DFT results

[SOGGA] Mo3Ru3AgAl (Pmm2), +3% shear strain between [010] and [001]: density of states within about 0.2 eV of the Fermi energy = 0.951 states/eV per atom, E_strain = 2.253 meV/atom, shearing stress = 1.658 GPa
[PBEsol] σ-Ta₂Al, under uniaxial strain of -0.5% in the [100] direction: density of states within about 0.4 eV of the Fermi energy = 0.626 states/eV per atom, E_strain = 0.382 meV/atom, axial stress under uniaxial loading (tensile positive) = -1.453 GPa
[evGW0@r2SCAN] Ca₃CdS₄ (Pmmm): calculated minimum direct band gap = 3.875 eV, median optical transition energy = 7.682 eV
[PBEsol] Co13Sn3 (Pm-3m): mean atomic volume = 12.1 A^3/atom
[MACE-MPA-0 (machine-learned potential)] Cu₆S₃Se₂Te (R3m): G_VRH = 15.74 GPa, Young's modulus (Voigt–Reuss–Hill average) = 43.70 GPa, single-crystal elastic constant C11 = 86.79 GPa, single-crystal elastic constant C12 = 57.43 GPa, single-crystal elastic constant C13 = 49.44 GPa, single-crystal elastic constant C33 = 100.7 GPa
[LDA (VWN)] CaAuAs (P-62m) (remark: doubtful: it includes the strain energy of another functional's geometry): relative energy vs. the P-6m2 polymorph = -6.49 meV/atom
[PBEsol] Ti₂NbCo₈Al (Fmmm), -1% (001) biaxial strain: mean atomic volume = 11.4 A^3/atom
[r2SCAN] NiAu₂Sn₄ (C2/m): cell parameter a = 12.76 angstrom, length of lattice vector b = 4.125 angstrom, cell parameter along the c axis = 6.836 angstrom, mass density = 10.07 g/cm3, nearest-neighbor distance averaged over all atoms = 2.660 angstrom, cell angle beta (conventional cell) = 121.8 degrees
[PET-OMat-S (machine-learned potential)] Ta3Fe (Pm-3n): speed of sound (longitudinal, polycrystalline) = 4.380 km/s, polycrystalline transverse sound velocity = 2.136 km/s, θ_D from elastic constants = 281.0 K
[PBEsol] FrAg₂CuS₂ (C2/m): mean atomic volume = 29.7 A^3/atom
[sX-LDA] Sc₂SeTe₂ (R-3m): calculated minimum direct band gap = 1.496 eV
[SevenNet-l3i5 (machine-learned potential)] Co₂NiSn (P4/mmm): G_VRH = 60.75 GPa, Young's modulus (Voigt–Reuss–Hill average) = 161.8 GPa, single-crystal elastic constant C11 = 215.3 GPa, single-crystal elastic constant C12 = 156.1 GPa, single-crystal elastic constant C13 = 126.7 GPa, single-crystal elastic constant C33 = 202.6 GPa